First-principles data

Formula; Space group; Method; Result; lab value
Ho3Al5O12 garnet; -; DFT (r2SCAN); "electronic permittivity 3.40; ionic permittivity 7.84; refractive index 1.84; birefringence 0.000; reflectance below the gap 0.088; electronic polarisability 22.7 Å³ per formula unit"; refractive index 1.858 (garnet, at 589 nm)
rubidium uranyl trinitrate; R-3c, No. 167; hybrid DFT (HSE06); "electronic permittivity 2.38; refractive index 1.54; birefringence 0.158; reflectance below the gap 0.046; electronic polarisability 18.2 Å³ per formula unit"; -